Calculated properties

rutile SnO2 in P42/mnm, Al on Sn's site next to Al on Sn's site, charge -1, spin 1/2, about Cs symmetry, nucleus: Sn with 6 O at 2.06 to 2.09 Å, 4.67 Å from the atom with the most spin by r2SCAN on HSE06 geometries => spin density integrated over the atom's Voronoi cell -0.001 electrons
HfZrO4 in Pc, La on Hf's site next to a vacancy of O, polar orthorhombic phase, Hf and Zr in alternate (001) planes, charge 0, spin 1/2, on the O site with 2 Hf and 1 Zr at a mean 2.11 Å, about C1 symmetry, nucleus: O with 2 Hf at 2.08 to 2.33 Å and 2 Zr at 2.17 to 2.23 Å, 2.23 Å from the atom with the most spin by r2SCAN on HSE06 geometries => spin density integrated over the atom's Voronoi cell 0.077 electrons
diamond cubic Si, complex of tin on a lattice site and copper at an interstitial site (Sn_Si–Cu_i), charge 0, spin 1/2, about C2v symmetry, nucleus: Si with 4 Si at 2.36 to 2.38 Å and 1 Cu at 2.77 Å, 2.77 Å from the atom with the most spin by HSE (remark: probably depends on the cell's size) => spin density integrated over the atom's Voronoi cell 0.013 electrons, net s-electron spin within the atom's projector augmented-wave sphere 0.003 electrons, p-projected spin magnetization within the atom's PAW sphere -0.001 electrons, d-projected spin magnetization within the atom's PAW sphere 0.002 electrons
diamond-cubic Ge in Fd-3m, Sb on Ge's site next to a vacancy of Ge, at the measured lattice, charge -2, spin 1/2, about Cs symmetry, nucleus: Ge with 4 Ge at 2.45 to 2.46 Å, 4.3 Å from the atom with the most spin, mean of 2 alike by r2SCAN on HSE06 geometries (remark: probably depends on the cell's size) => spin density integrated over the atom's Voronoi cell 0.017 electrons
4H-SiC in P63mc, F on C's site next to Sc on Si's site, 4H polytype, charge -1, spin 1/2, on the hexagonal site of Si and the quasi-cubic site of C, about Cs symmetry, nucleus: Si with 4 C at 1.88 to 1.90 Å, 5.18 Å from the atom with the most spin, mean of 2 alike by HSE => spin density integrated over the atom's Voronoi cell 0.020 electrons, net s-electron spin within the atom's projector augmented-wave sphere 0.003 electrons, p-projected spin magnetization within the atom's PAW sphere 0.005 electrons, d-projected spin magnetization within the atom's PAW sphere 0.004 electrons
hafnon (HfSiO4), complex of a substitutional aluminum impurity at the silicon site and a substitutional phosphorus impurity at the silicon site (Al_Si–P_Si), charge -1, spin 1/2, about C1 symmetry, nucleus: P with 4 O at 1.60 to 1.69 Å, part of the defect and with the most spin by DD-PBE0 on HSE06 geometries (remark: this charge is never the stable one) => spin density integrated over the atom's Voronoi cell 0.481 electrons
beta-Ga2O3 in C2/m, Li on Ga's site next to Ti on Ga's site, charge +1, spin 1, on the Ga site with 4 O at a mean 1.84 Å and the Ga site with 6 O at a mean 2.00 Å, about C1 symmetry, nucleus: Ti with 6 O at 1.75 to 2.21 Å, part of the defect, 4.55 Å from the atom with the most spin by PBEsol on HSE06 geometries => spin density integrated over the atom's Voronoi cell 0.000 electrons
monoclinic HfO2, complex of a substitutional yttrium impurity at the hafnium site and a substitutional yttrium impurity at the hafnium site (Y_Hf–Y_Hf), charge -1, spin 1/2, about C1 symmetry, nucleus: Y with 7 O at 2.17 to 2.31 Å, part of the defect, 2.26 Å from the atom with the most spin by r2SCAN on HSE06 geometries (remark: a lower, rearranged state exists) => spin density integrated over the atom's Voronoi cell -0.006 electrons
ZB GaAs, complex of a substitutional oxygen impurity at the arsenic site and a substitutional silicon impurity at the gallium site (O_As–Si_Ga), charge +1, spin 1/2, about C1 symmetry, nucleus: Ga with 4 As at 2.45 to 2.46 Å, 4.08 Å from the atom with the most spin by r2SCAN on HSE06 geometries (remark: this charge is never the stable one) => spin density integrated over the atom's Voronoi cell 0.023 electrons
tetragonal ZrSiO4 in No. 141, oxygen–silicon divacancy (Va_O–Va_Si), charge -1, spin 1/2, about C1 symmetry, nucleus: Si with 4 O at 1.62 to 1.63 Å, 3.74 Å from the atom with the most spin by r2SCAN on HSE06 geometries (remark: this charge is never the stable one) => spin density integrated over the atom's Voronoi cell 0.010 electrons
zinc-blende GaP, complex of a substitutional oxygen impurity at the phosphorus site and a substitutional zinc impurity at the gallium site (O_P–Zn_Ga), charge -1, spin 1/2, about Cs symmetry, nucleus: Ga with 4 P at 2.36 to 2.37 Å, 3.94 Å from the atom with the most spin by r2SCAN on HSE06 geometries (remark: this charge is never the stable one) => spin density integrated over the atom's Voronoi cell 0.022 electrons
sapphire (Al2O3), complex of a substitutional carbon impurity at the oxygen site and a substitutional silicon impurity at the aluminum site (C_O–Si_Al), charge +2, spin 1/2, about C1 symmetry, nucleus: Si with 5 O at 1.78 to 1.92 Å and 1 C at 1.87 Å, part of the defect, 1.87 Å from the atom with the most spin by PBEsol on HSE06 geometries => spin density integrated over the atom's Voronoi cell 0.001 electrons
cubic Y2O3 in Ia-3, Cl on O's site, charge -1, spin 1, about C1 symmetry, nucleus: Y with 6 O at 2.27 to 2.33 Å, 3.62 Å from the atom with the most spin by r2SCAN on HSE06 geometries => spin density integrated over the atom's Voronoi cell 0.112 electrons
hexagonal La2O3 in No. 164, complex of a substitutional hafnium impurity at the lanthanum site and hydrogen at an interstitial site (Hf_La–H_i), charge -1, spin 1/2, about Cs symmetry, nucleus: La with 7 O at 2.32 to 2.79 Å, 3.86 Å from the atom with the most spin, mean of 2 alike by PBEsol on HSE06 geometries (remark: a lower, rearranged state exists; the cell is far too small for this state) => spin density integrated over the atom's Voronoi cell 0.008 electrons
low quartz (SiO2), complex of a substitutional germanium impurity at the silicon site and copper at an interstitial site (Ge_Si–Cu_i), charge +2, spin 1/2, about C1 symmetry, nucleus: Cu with 4 O at 1.88 to 2.24 Å, part of the defect and with the most spin by r2SCAN on HSE06 geometries => spin density integrated over the atom's Voronoi cell 0.698 electrons
2H-AlN, substitutional rhenium impurity at the aluminum site (Re_Al), charge +2, spin 1, about C3v symmetry, nucleus: Re with 4 N at 1.91 to 1.97 Å, part of the defect and with the most spin by r2SCAN on HSE06 geometries => spin density integrated over the atom's Voronoi cell 1.355 electrons
wurtzite GaN in No. 186, complex of a substitutional cadmium impurity at the gallium site and a substitutional indium impurity at the gallium site (Cd_Ga–In_Ga), charge +1, spin 1, about C1 symmetry, nucleus: Cd with 4 N at 2.11 to 2.20 Å, part of the defect, 2.19 Å from the atom with the most spin by r2SCAN on HSE06 geometries => spin density integrated over the atom's Voronoi cell 0.063 electrons
zinc-blende SiGe in No. 216, substitutional manganese impurity at the silicon site (Mn_Si), an ordered alloy, charge +1, spin 1, about Td symmetry, nucleus: Si with 4 Ge at 2.40 Å, 5.55 Å from the atom with the most spin, mean of 6 alike by r2SCAN on HSE06 geometries (remark: may be spin-contaminated) => spin density integrated over the atom's Voronoi cell -0.001 electrons
baddeleyite (ZrO2), complex of a substitutional fluorine impurity at the oxygen site and a substitutional gallium impurity at the zirconium site (F_O–Ga_Zr), charge -1, spin 1/2, on the O site with 3 Zr at a mean 2.09 Å, about C1 symmetry, nucleus: O with 3 Zr at 2.10 to 2.20 Å and 1 Ga at 2.27 Å, 2.27 Å from the atom with the most spin by r2SCAN on HSE06 geometries (remark: this charge is never the stable one) => spin density integrated over the atom's Voronoi cell 0.059 electrons
beta-Si3N4 in No. 176, complex of a substitutional germanium impurity at the silicon site and a substitutional hafnium impurity at the silicon site (Ge_Si–Hf_Si), charge -1, spin 1/2, about C1 symmetry, nucleus: Hf with 5 N at 2.00 to 2.66 Å, part of the defect and with the most spin by PBEsol on HSE06 geometries (remark: this charge is never the stable one) => spin density integrated over the atom's Voronoi cell 0.338 electrons